DFT results

C14H7F4NO in P-1 / r2SCAN+rVV10 / mean Bader charge (C): 0.33 e / mean Bader charge (H): 0.07 e / mean Bader charge (O): -1.15 e / mean Bader charge (N): -1.26 e / mean Bader charge (F): -0.67 e
BaRhPt2In4 in R-3m / DFT (r2SCAN) / mean Bader charge (Ba): 1.24 e / mean Bader charge (Rh): -0.57 e / mean Bader charge (Pt): -1.18 e / mean Bader charge (In): 0.42 e